GGA-PBE run on Ge1 Si1 Ta1 Ti1(1 0 0) surface [No. 59], 3.6 Å film finished: density of states within about 0.2 eV of the Fermi level = 0.806 states/eV per atom
GGA-PBEsol run on intermetallic IrPd2(0 1 0) surface [No. 65], 11.6 Å film finished: density of states within about 0.2 eV of the Fermi level = 1.580 states/eV per atom
LDA run on bcc In(1 1 0) surface, 15.8 Å film finished: density of states within about 0.2 eV of the Fermi level = 0.519 states/eV per atom
r²SCAN run on tetragonal Mn2As(0 0 1) surface, 19.0 Å film finished: density of states within about 0.2 eV of the Fermi level = 0.590 states/eV per atom, spin polarisation near the Fermi level = -15.77 %, largest spin moment on one atom = 3.898 μB
GGA-PBEsol run on intermetallic CoAl2(11-20) surface [No. 164], 6.9 Å film finished: density of states within about 0.2 eV of the Fermi level = 0.804 states/eV per atom, spin polarisation near the Fermi level = -37.01 %, largest spin moment on one atom = 1.181 μB
GGA-PBEsol run on niobium tungsten silicide NbWSi4 [No. 65] finished: density of states within about 0.2 eV of the Fermi level = 0.257 states/eV per atom
GGA-PBEsol run on pyrite-type NiS2(1 1 0) surface, 7.8 Å film finished: density of states within about 0.2 eV of the Fermi level = 0.689 states/eV per atom
GGA-PBE run on Nb3VC2N2 [P-6m2], (11-20) surface, 9.1 Å film finished: density of states within about 0.2 eV of the Fermi level = 0.567 states/eV per atom
GGA-PBEsol run on intermetallic AuCu3Sn4(0 1 0) surface [No. 12], 10.5 Å film finished: density of states within about 0.2 eV of the Fermi level = 0.352 states/eV per atom
GGA-PBE run on CaAg [Cmcm] finished: density of states within about 0.2 eV of the Fermi level = 0.596 states/eV per atom, mean Fermi velocity = 5.560 10⁵ m/s
GGA-PBE run on Co3Pd2 [I4/mmm], (110) surface, 5.5 Å film finished: density of states within about 0.2 eV of the Fermi level = 1.167 states/eV per atom, spin polarisation near the Fermi level = -70.82 %, largest spin moment on one atom = 2.111 μB
GGA-PBE run on TaN, (10-10) film, about 8 Å thick, with W for the outermost Ta finished: density of states within about 0.2 eV of the Fermi level = 0.734 states/eV per atom
LDA run on intermetallic Hf2Au(0 0 1) surface [No. 139], 5.9 Å film finished: density of states within about 0.2 eV of the Fermi level = 2.092 states/eV per atom
LDA run on HgPBr [Cm], sheet, 5 layers finished: density of states within about 0.2 eV of the Fermi level = 0.133 states/eV per atom
GGA-PBEsol run on barium strontium ruthenium oxide BaSrRuO4 [No. 107], (1 0 0) facet, 9.7 Å film finished: density of states within about 0.2 eV of the Fermi level = 0.686 states/eV per atom
GGA-PBEsol run on AgAl [R-3m], (11-20) surface, 8.7 Å film finished: density of states within about 0.2 eV of the Fermi level = 0.420 states/eV per atom
GGA-PBE run on intermetallic AuAg [No. 166] finished: density of states within about 0.2 eV of the Fermi level = 0.284 states/eV per atom, mean Fermi velocity = 13.26 10⁵ m/s
r²SCAN run on intermetallic Ta3Ti [No. 225] finished: density of states within about 0.2 eV of the Fermi level = 1.636 states/eV per atom, mean Fermi velocity = 4.301 10⁵ m/s
GGA-PBEsol run on C2 Ge1 Pb3(11-20) surface [No. 156], 6.0 Å film finished: density of states within about 0.2 eV of the Fermi level = 0.206 states/eV per atom
GGA-PBEsol run on CaF2-type NiSi2(1 1 0) surface, 11.4 Å film finished: density of states within about 0.2 eV of the Fermi level = 0.263 states/eV per atom
optB88-vdW run on Nb1 S2 Se2 W1 [No. 8], atomically thin sheet, 1 layer finished: density of states within about 0.2 eV of the Fermi level = 0.561 states/eV per atom
GGA-PBEsol run on fcc La(0 0 1) surface, 10.2 Å film finished: density of states within about 0.2 eV of the Fermi level = 1.975 states/eV per atom
GGA-PBEsol run on intermetallic InBi(1 0 0) surface [No. 129], 12.2 Å film (remark: doubtful) finished: density of states within about 0.2 eV of the Fermi level = 0.506 states/eV per atom
GGA-PBE run on B2 RuAl(1 1 0) surface, 12.6 Å film finished: density of states within about 0.2 eV of the Fermi level = 0.929 states/eV per atom
r2SCAN+D3(BJ) run on TaMoSe4 [Cm], sheet, 2 layers finished: density of states within about 0.2 eV of the Fermi level = 0.520 states/eV per atom
GGA-PBEsol run on Cu2Al3, (0001) film, about 10 Å thick, with Ta for the outermost Al (remark: doubtful) finished: density of states within about 0.2 eV of the Fermi level = 0.708 states/eV per atom
GGA-PBE run on B27 TiSi finished: density of states within about 0.2 eV of the Fermi level = 0.315 states/eV per atom
GGA-PBE run on MoP4 [C2/c], (001) surface, 11.0 Å film finished: density of states within about 0.2 eV of the Fermi level = 0.323 states/eV per atom
LDA run on PtTe, (10-10) film, about 7 Å thick, with Se for the outermost Te finished: density of states within about 0.2 eV of the Fermi level = 0.642 states/eV per atom
r²SCAN run on intermetallic AlCu(11-20) surface [No. 166], 9.6 Å film finished: density of states within about 0.2 eV of the Fermi level = 0.348 states/eV per atom
GGA-PBE run on fcc Ca [Fm-3m] finished: density of states within about 0.2 eV of the Fermi level = 1.309 states/eV per atom, mean Fermi velocity = 3.905 10⁵ m/s
GGA-PBEsol run on WAs2 [C2/m], (100) surface, 8.0 Å film finished: density of states within about 0.2 eV of the Fermi level = 0.680 states/eV per atom